DFT results

[Cu(NCS)(H2O)3](aq), tetrahedral, singlet, ligand bound by 1 N; ligand, in any protonation state: thiocyanate by B3LYP-D4/C-PCM with 12 explicit outer waters → mean Cu–N_ligand bond distance 1.897 Å, d_avg(Cu–OH₂) 2.208 Å, number of hydrogen bonds donated to outer-sphere water molecules 6, nHB accepted from outer-shell waters 5